## Sn on Ga's site near the interface of amorphous Al2O3 on β-Ga2O3(-201), 2.3 Å into the β-Ga2O3 from interface 1
DFT (r2SCAN) results
remark: one site in one model; shallow levels aren't counted
stable charge across the gap of β-Ga2O3: 1 e